- H2 adsorbed on the N(CH3)2-precovered (2.9 nm⁻²), Al/Ir-terminated IrAl(110) surface, 1.02 nm² of surface per periodic cell: rev-vdW-DF2 H–H bond distance in the adsorbate 0.75 Å